| Formula | Case | Method | Remark | Result |
|---|---|---|---|---|
| amorphous oxide of In and Zn in the atomic ratio 2:1 | O atom (bonded to 1 In and 3 Zn at 1.96 to 2.12 Å) (the higher in coupling of 2 such), quenched, defect-free, sample ID 7 | LAK on r2SCAN geometries | such values missed their lab check; a learned potential made the glass; the sign means little, as η is near 1 | ¹⁷O quadrupole coupling C_Q (eQV_zz/h) -2.27 MHz |
| a-InGaZnO (In:Ga:Zn = 1:3:6) | O atom (bonded to 1 In, 1 Ga and 2 Zn; 2.60 Å from the defect) at an O vacancy (charge +2; the missing O was bonded to 1 In and 3 Zn; nearest metals Zn at 2.0 Å, Zn at 2.0 Å, In at 2.4 Å, Zn at 2.5 Å and Zn at 2.9 Å) | r2SCAN meta-GGA | such values missed their lab check; a learned potential made the glass | ¹⁷O quadrupole coupling C_Q (eQV_zz/h) -2.14 MHz; EFG asymmetry parameter η 0.30 |
| amorphous oxide of In and Ga in the atomic ratio 1:5 | O atom (neighbours Ga at 1.84 Å (which has 4 O), Ga at 1.98 Å (3 O), In at 2.22 Å (6 O); 3.14 Å from the defect) at an O vacancy (charge 0; the missing O was bonded to 1 In and 2 Ga; nearest metals In at 1.8 Å, Ga at 1.8 Å, Ga at 3.0 Å, Ga at 3.1 Å and Ga at 3.5 Å) | LAK on r2SCAN geometries | such values missed their lab check; a learned potential made the glass | ¹⁷O quadrupole coupling C_Q (eQV_zz/h) -4.76 MHz; EFG asymmetry parameter η 0.78 |
| amorphous InGaZnO4 of low density (4.75 g/cm³) | O atom (bonded to 2 Ga and 1 Zn; 2.88 Å from the defect) at an O vacancy with one H 4.3 Å away (charge +1; as H on metal; the missing O was bonded to 2 In and 1 Ga; the metals nearest to the vacant site are Ga at 1.9 Å, In at 2.4 Å, In at 2.9 Å, Zn at 3.3 Å and Zn at 4.0 Å) | r2SCAN meta-GGA | such values missed their lab check; a learned potential made the glass | ¹⁷O quadrupole coupling C_Q (eQV_zz/h) 4.60 MHz; EFG asymmetry parameter η 0.75 |
| amorphous In-Ga-Zn oxide (In:Ga:Zn = 2:1:1) | O atom (bonded to 2 In and 1 Ga; 2.53 Å from the defect) at an O vacancy holding one H (charge +1; as H on metal; the missing O was bonded to 1 In, 2 Ga and 1 Zn; nearest metals Ga at 1.8 Å, Zn at 1.8 Å, In at 2.2 Å, Ga at 2.9 Å and In at 3.7 Å) | LAK on r2SCAN geometries | such values missed their lab check; a learned potential made the glass; the sign means little, as η is near 1 | ¹⁷O quadrupole coupling C_Q (eQV_zz/h) -4.36 MHz |
| amorphous oxide of In and Ga in the atomic ratio 1:2 | O atom (bonded to 2 In and 2 Ga; 3.52 Å from the defect) at an O vacancy holding two H (charge +2; as one H on metal and a hydroxyl; the missing O was bonded to 1 In and 2 Ga; nearest metals Ga at 1.9 Å, In at 2.2 Å, Ga at 2.5 Å, Ga at 2.8 Å and Ga at 3.6 Å) | LAK on r2SCAN geometries | such values missed their lab check; a learned potential made the glass | ¹⁷O quadrupole coupling C_Q (eQV_zz/h) 1.52 MHz |
| amorphous oxide of In and Zn in the atomic ratio 5:1 | O atom (bonded to 4 In at 2.22 to 2.62 Å), quenched, defect-free, sample ID 7 | LAK on r2SCAN geometries | such values missed their lab check; a learned potential made the glass; the sign means little, as η is near 1 | ¹⁷O quadrupole coupling C_Q (eQV_zz/h) 1.52 MHz |
| amorphous In-Ga-Zn oxide (In:Ga:Zn = 3:1:1) | O atom (bonded to 3 In and 1 Zn; 3.38 Å from the defect) at interstitial H (charge -1; as H on metal; nearest metals Zn at 1.6 Å, In at 2.3 Å, In at 2.6 Å, Zn at 3.7 Å and Ga at 3.7 Å) | HSE06 on r2SCAN geometries | such values missed their lab check; a learned potential made the glass; usually not the lowest form at this charge; includes a lasting rearrangement of the glass | ¹⁷O quadrupole coupling C_Q (eQV_zz/h) -2.28 MHz |